First-principles data

Task: estimate the MVS result for the (100) surface of In2GaP2As in I-4m2 (8.2 Å film).
Answer: E_vac − E_CBM 3.95 eV

Q: What does HSE06 give for a (001)-oriented surface of KLiCu2Br4 in I222 (thickness t = 8.3 Å)?
A: The E_vac − E_CBM is 2.59 eV.

Task: estimate the HSE06@PBE result for a (001)-oriented surface of KSbF6 in Fm-3m (thickness t = 13.6 Å).
Answer: E_vac − E_CBM 3.73 eV

Q: What does PBEsol+D3(BJ) give for a freestanding sheet of In2Ga2SSe3 in Pm (2L) (remark: doubtful)?
A: The E_vac − E_CBM is 4.45 eV.

Q: What does HSE06 give for a (10-11)-oriented surface of SrAg2Te2 in P-3m1 (thickness t = 14.2 Å)?
A: The E_vac − E_CBM is 2.84 eV.

Task: estimate the r2SCAN+D3(BJ) result for a sheet of 16H polytype of CdI2 in P63mc (1 layer).
Answer: E_vac − E_CBM 3.72 eV

Q: What does HSE06 give for a (111)-oriented surface of ThS2 in Fm-3m (thickness t = 11.4 Å)?
A: The E_vac − E_CBM is 3.31 eV.

Task: estimate the HSE06 result for a (010)-oriented film of Cu2SnS3 (approximately 11 Å thick, indexed in the ordered unit cell, with Te on the outermost S sites) (remark: doubtful).
Answer: E_vac − E_CBM 3.97 eV

Q: What does r2SCAN give for a (0001)-oriented surface of Cs2CeCl6 in P-3m1 (thickness t = 6.0 Å)?
A: The E_vac − E_CBM is 5.31 eV.

Q: What does PBEsol give for a freestanding sheet of PtS2?
A: The E_vac − E_CBM is 4.55 eV.

Task: estimate the HISS result for a sheet of Li2UBr6 in P-31c (1 layer) (remark: not the ground state).
Answer: E_vac − E_CBM 4.26 eV

Task: estimate the HSE06+D3(BJ) result for a freestanding sheet of VMoNbS6 in Cm (1L).
Answer: E_vac − E_CBM 5.83 eV

Task: estimate the HSEsol result for a (001)-oriented surface of RbInPo in Cmcm (thickness t = 8.3 Å) (remark: doubtful: this k-mesh is coarse for a metal).
Answer: E_vac − E_CBM 2.81 eV

Task: estimate the r2SCAN+D3(BJ)-ATM result for the (100) surface of ScCuOS in P4/nmm (3.6 Å film).
Answer: E_vac − E_CBM 3.18 eV

Q: What does TASK give for the (11-20) surface of Ca4MgTe5 in R-3m (8.8 Å film)?
A: The E_vac − E_CBM is 1.75 eV.

Q: What does PBEsol give for a (010)-oriented surface of Ag2GeTe3 in Cc (thickness t = 20.0 Å)?
A: The E_vac − E_CBM is 4.65 eV.